* BiGe₅Se₆ (P2₁/m): rev-vdW-DF2 net magnetic moment μ 0.00 Bohr magnetons per atom
* HgAgTi₆ (Pm-3): r2SCAN+rVV10 net magnetic moment μ 0.00 Bohr magnetons per atom
* ordered GaSb₀.₁₂₅As₀.₈₇₅ (F-43m): DFT (r2SCAN) net magnetic moment μ 0.00 Bohr magnetons per atom
* AlPbBaSbO₆ (F-43m): DFT (r2SCAN) net magnetic moment μ 0.00 Bohr magnetons per atom
* Sn₁₆In₁₆O₅₅Se (P-43m): DFT (r2SCAN) net magnetic moment μ 0.00 Bohr magnetons per atom
* Sn(IO3)4 (P-1): r2SCAN+rVV10 net magnetic moment μ 0.00 Bohr magnetons per atom
* Ti₁₆BaN₂₀ (R-3m): DFT (r2SCAN) net magnetic moment μ 0.00 Bohr magnetons per atom
* Cu2CdSiTeS3 (Cm): r2SCANh net magnetic moment μ 0.00 Bohr magnetons per atom